Formula, Space group, System, Theory, Workfunction [eV]
CoAlSi, P21/m, "(100) surface, no spin", r²SCAN, 4.55
Ti2VO5, Cmcm, (023) surface, r²SCAN, 3.59
(1̄21) CuNi₃O₆ surface, P1̄, -, r²SCAN, 5.83
(001) Er₂Zr₃Sn₄ surface, P2₁/c, -, r²SCAN, 3.59
Pd4Si, Cmmm, (131) surface, r²SCAN, 4.97
(110) V₂Rh₅Ge surface, P4/mmm, -, r²SCAN, 4.26
(32̄1̄2) Hf₆InN surface, R3̄, -, r²SCAN, 3.75
(112̄) Sc₂PdGe surface, P2₁/m, -, r²SCAN, 4.01
(210) ScZr₂Si₂ surface, P4/mbm, -, r²SCAN, 3.17
(100) CuRhTe₄ surface, P2₁/c, -, r²SCAN, 4.49
(303̄1) CaPd₅ surface, P6/mmm, -, r²SCAN, 4.29
(001) K₂Hf₃Se₆ surface, C2/m, -, r²SCAN, 1.51
(201) Sc₂Zr₃N₄ surface, C2/m, -, r²SCAN, 3.12
(101̄7) Hf₅Sn₂ surface, R3̄m, -, r²SCAN, 4.09
(221) A15 Mo₃Pt surface, Pm3̄n, -, r2SCAN+rVV10, 4.44
(0001) PdTe₂ surface, P3̄m1, -, r²SCAN, 4.83
Cu4MnTe4, P-3m1, (0001) surface, r²SCAN, 5.08
(021) Y₃Pd₂Ag₃ surface, Cmcm, -, r2SCAN+rVV10, 3.51
Ag4TeSe5, I4/m, (310) surface, r²SCAN, 5.23
(100) Co₅O₈ surface, F4̄3m, -, r²SCAN, 5.69
(111) Sr₆In₂N surface, Fm3̄m, -, r²SCAN, 3.11
(100) Hf₂TaN₄ surface, Fd3̄m, -, r²SCAN, 3.17
(100) In₂BiSe surface, I4₁/amd, -, r2SCAN+rVV10, 4.20
(001) MnSI surface, Pmmn, -, r2SCAN+rVV10, 5.61
PrNi2Bi2, P4/nmm, "(112) surface, no spin", r²SCAN, 3.87
(010) Au₃Pb₂ surface, Fdd2, -, r2SCAN+rVV10, 4.18
(104) Sc₄AgIn₃ surface, P4/mmm, -, r²SCAN, 3.95
Sc3ZnGa2, P-3m1, (0001) surface, r²SCAN, 3.90
(107) Fe₅Ni₂ surface, I4/mmm, -, r²SCAN, 4.84
(111) L12 ScPd₃ surface, -, -, r²SCAN, 4.39
(311) ordered W₀.₂₅Mo₀.₇₅ surface, Fm3̄m, -, DFT-LDA, 4.24
(112̄1) Ti₆O surface, P3̄1m, -, r²SCAN, 4.02